Within PET-OMat-S (machine-learned potential), MgNi₇ (Fm3̄m, no. 225) (+1% biaxial strain in the (001) plane) is found to have a total energy per atom referenced to zero strain of 1.303 meV/atom and an average in-plane normal stress (+ tensile, − compressive) of 1.793 GPa.